Calculated properties

Calculations on the Se 3d core level of Pd17Se15 (Pm-3m) (reference: 2H-NbSe2, in space group 194) with r2SCAN yield a core-level binding energy referenced to the Fermi level of 54.14 eV, a core-electron binding energy shift (ΔCEBE) of 1.04 eV, an initial-state contribution to the binding energy shift of 1.32 eV and a screening contribution to the core-level shift of -0.28 eV.
With r2SCAN, we obtain for Ca₃Zn₂P₄ (C2/m) (at 300 kelvin) a 50% quantile of the κL-weighted phonon frequency distribution of 66 cm^-1 and a 90% quantile of the κL-weighted phonon frequency distribution of 166 cm^-1.
Calculations on Na₂CuAs (Cmcm) (at 300 kelvin) with r2SCAN yield a 50% quantile of the κL-weighted phonon frequency distribution of 52 cm^-1 and a 90% quantile of the κL-weighted phonon frequency distribution of 136 cm^-1.
Calculations on Y2CuB4O10 (P21/c) with r2SCAN yield a mean onsite force constant of the yttrium atoms of 250 N/m, a mean onsite force constant of the copper atoms of 224 N/m, a mean onsite force constant of the boron atoms of 468 N/m and a mean onsite force constant of the oxygen atoms of 340 N/m.
Calculations on electrons in CaMg(AsO₄)F (C2/c) with HSE06 with spin–orbit coupling yield a Seebeck coefficient (1e+18 cm⁻³ doping, 900 K) of -541 uV/K, a Seebeck coefficient (1e+19 cm⁻³ doping, 900 K) of -344 uV/K and a Seebeck coefficient (1e+20 cm⁻³ doping, 900 K) of -162 uV/K.
With r2SCAN, we obtain for CaGe2NbO7 (C2) a vibrational free energy at 50 K of 71 meV per atom, a vibrational free energy at 100 K of 69 meV per atom, a vibrational free energy at 200 K of 60 meV per atom, a vibrational free energy at 298 K of 43 meV per atom, a vibrational free energy at 600 K of -43 meV per atom and a vibrational free energy at 1000 K of -211 meV per atom.
Calculations on YAgP2Se6 (P-31c) with r2SCAN+rVV10 yield a pressure coefficient of the highest-frequency mode of 1.8 cm-1/GPa, a mode Grüneisen parameter γ of the highest optical phonon of 0.09, a minimum phonon Gruneisen parameter with a low-frequency cutoff of 50 cm-1 of -0.1 and a bulk modulus of 23 GPa.
With r2SCAN with spin–orbit coupling, we obtain for CdZnSe₂ (Pmn2₁) an intrinsic electrical conductivity in the a direction divided by the relaxation time at 900 K of 0.0016 ×10¹⁸ per Ω m s, an intrinsic σ/τ along b at 900 K of 0.0014 ×10¹⁸ per Ω m s and an intrinsic c-axis conductivity per unit relaxation time (σc/τ) at T = 900 K of 0.0015 ×10¹⁸ per Ω m s.
With r2SCAN, we obtain for SnGeSi2 (I-42d) an elastic constant C11 of 124 GPa, an elastic constant C12 of 47.2 GPa, an elastic constant C13 of 47.6 GPa, an elastic constant C33 of 122 GPa, an elastic constant C44 of 62.9 GPa and an elastic constant C66 of 62.8 GPa.
Calculations on Zr₂CSb (P6₃/mmc) with r2SCAN yield a plasma frequency along the a axis of 5.1 eV and a ħω_p,c of 4.2 eV.
With r2SCAN, we obtain for FeOSe (P2₁/c) a mean phonon frequency ⟨ω⟩ for Fe atoms of 158 cm^-1, a mean phonon frequency ⟨ω⟩ for O atoms of 312 cm^-1 and a mean phonon frequency ⟨ω⟩ for Se atoms of 156 cm^-1.
With PBEsol, we obtain for MnNi3 (I4/mmm) a plasma frequency of the majority-spin carriers of 3.9 eV, a majority-spin DOS at EF of 0.64 per eV per atom, an electron-phonon coupling strength in the majority-spin channel of 0.17, a transport e-ph coupling strength of majority-spin electrons of 0.18, a ħω_p (minority spin) of 2.1 eV and a Fermi-level DOS of minority-spin electrons of 0.44 per eV per atom.